Calculated properties

| crystal | space group | system | method | remark | result | observed |
|---|---|---|---|---|---|---|
| Ba2Si3O8 | P2_1 | +1.5% biaxial strain in the (001) plane, other dimensions held | GGA-PBEsol | doubtful | hole mass (harmonic mean over directions) 5.047 m_e | - |
| KNaPH | P3m1 | - | BEEF-vdW | - | hole mass (harmonic mean over directions) 1.083 m_e | - |
| LiAgSc2Se4 (lithium silver scandium selenide) | I-4 | - | TASK | doubtful | hole mass (harmonic mean over directions) 2.103 m_e | - |
| Mg2PtO4 (magnesium platinum oxide) | Cmmm | - | LDA | - | hole mass (harmonic mean over directions) 1.544 m_e | - |
| intermetallic Ti2Au2AlIn | P-4m2 | - | MS1 | - | hole mass (harmonic mean over directions) 1.313 m_e | - |
| wurtzite GaP | P6_3mc | +4.5% shear strain between [1-100] and [0001] | GGA-PBEsol | - | hole mass (harmonic mean over directions) 0.259 m_e; energy relative to the unstrained cell 5.401 meV/atom; shear stress 1.916 GPa | unstrained GaP (F-43m): hole mass 0.5 m_e (298 K) |
| C2H6Cd | P21/c | - | r2SCAN+D3(BJ) | doubtful | hole mass (harmonic mean over directions) 1.377 m_e | - |
| TiSiC2 | P6_3mc | +0.75% uniaxial strain along [11-20] | mBJ | doubtful | hole mass (harmonic mean over directions) 1.772 m_e | - |
| C2I4O2Pt2 | C2/c | -0.8% biaxial strain in the (010) plane | rev-vdW-DF2 | doubtful | hole mass (harmonic mean over directions) 1.946 m_e | - |
| C6H8O4 | P1 | at 4 GPa | r2SCAN+rVV10 | doubtful | hole mass (harmonic mean over directions) 4.276 m_e | - |
| Cu3AuS2 | R32 | +4.5% uniaxial strain along [0001] | GGA-PBEsol | - | hole mass (harmonic mean over directions) 1.578 m_e; energy relative to the unstrained cell 5.964 meV/atom; uniaxial stress, positive in tension 2.069 GPa | - |
| Ga2Al3BAs6 | Cm | +2.4% biaxial strain in the (010) plane | EV93 | - | hole mass (harmonic mean over directions) 0.192 m_e | - |
| Ag2GeS2Te | Imm2 | - | MS1 | - | hole mass (harmonic mean over directions) 0.161 m_e | - |
| RbSeO2F | P21/m | +0.8% biaxial strain in the (001) plane | GGA-PBEsol | - | hole mass (harmonic mean over directions) 3.729 m_e; energy relative to the unstrained cell 0.106 meV/atom; mean in-plane stress, positive in tension 0.358 GPa | - |
| Zn2P2O7 | P21/c | - | r²SCAN | - | hole mass (harmonic mean over directions) 1.875 m_e; highest zone-centre vibration of the computed cell 1227 cm⁻¹ | - |
| α-B2O3 | - | -1.5% uniaxial strain along [0001] | GGA-PBEsol | doubtful | hole mass (harmonic mean over directions) 3.464 m_e | - |
| Mg3CoO4 | Cmmm | - | r²SCAN | doubtful: the run may have ended in a false, metastable or unconverged electronic or spin state | hole mass (harmonic mean over directions) 3.751 m_e | - |
| ordered In0.2Sc0.8N | I4/m | +1.5% biaxial strain in the (001) plane | GGA-PBEsol | - | hole mass (harmonic mean over directions) 0.434 m_e; energy relative to the unstrained cell 6.048 meV/atom; mean in-plane stress, positive in tension 5.641 GPa | - |
| Bi7O5F11 | C2 | - | r²SCAN | doubtful | hole mass (harmonic mean over directions) 5.499 m_e | - |
| Tl2SnF2Cl4 | C2/m | +1% biaxial strain in the (001) plane | r2SCAN+rVV10 | - | hole mass (harmonic mean over directions) 0.751 m_e; energy relative to the unstrained cell 0.116 meV/atom; mean in-plane stress, positive in tension 0.194 GPa | - |
| RbGaP (rubidium gallium phosphide) | C2/m | - | HLE17 | - | hole mass (harmonic mean over directions) 0.507 m_e | - |
| CsScH2P2O8 | P2_1/c | +1.5% uniaxial strain along [100] | r2SCAN+D3(BJ) | doubtful | hole mass (harmonic mean over directions) 2.909 m_e | - |
| Sr2Ca2AsBiO | I4mm | +3% biaxial strain in the (110) plane | GLLB-SC | doubtful | hole mass (harmonic mean over directions) 0.354 m_e | - |
| C2Cl6Se | P2_1/m | at 3 GPa | rev-vdW-DF2 | doubtful | hole mass (harmonic mean over directions) 1.215 m_e | - |
| HfSn2SiO8 | Pmmm | - | r²SCAN | - | hole mass (harmonic mean over directions) 2.045 m_e | - |
| C10H12N4O5S | P1 | - | rVV10 | doubtful | hole mass (harmonic mean over directions) 5.178 m_e | - |
| C6H13ClN2 | Cmc2_1 | at 2 GPa | rVV10 | doubtful: two programs disagree under rVV10 | hole mass (harmonic mean over directions) 5.210 m_e | - |
| Xe | Fm-3m | - | r2SCAN+D3(BJ) | - | hole mass (harmonic mean over directions) 1.521 m_e | - |
| Pb4SnS3Se2 | I4/mmm | - | r²SCAN | - | hole mass (harmonic mean over directions) 0.142 m_e | - |
| Tl4C2Te5Se | C2 | - | r²SCAN | - | hole mass (harmonic mean over directions) 0.644 m_e | - |
| LuF3 (lutetium fluoride) | P6_3/mmc | - | r²SCAN | doubtful: two programs disagree under PBEsol | hole mass (harmonic mean over directions) 2.414 m_e | - |
| SrHfPb2O6 (strontium hafnium lead oxide) | F-43m | - | LDA | doubtful | hole mass (harmonic mean over directions) 1.417 m_e | - |